Calculated properties

(0001) face of ruthenium with 25% of its hcp hollows filled by oxygen in a 2×2 superstructure, surface Ru atom (bonded to 9 Ru, and to O and C of the adsorbate; 1.2 Å below the adsorbate-free surface's top heavy atom; one of 2 alike) beside intact adsorbed RuCpEt(CO)2, areal coverage of 0.99 per square nanometer by r2SCAN+rVV10 (remark: at best metastable, as a reacted form is lower) -> d_min(Ru–Ru) 2.56 Å, largest bond length d(Ru–Ru) 2.74 Å, length of the Ru-O bond to the adsorbed species 2.15 Å, length of the Ru-C bond to the adsorbed species 2.28 Å